Compound; Space group; Case; Method; (0/−1) thermodynamic transition level above the valence band edge [eV]; (0/−1) thermodynamic transition level below the conduction band edge [eV]
Al4SbAs3; P-43m; C on As's site; HSE06; 0.08; 1.28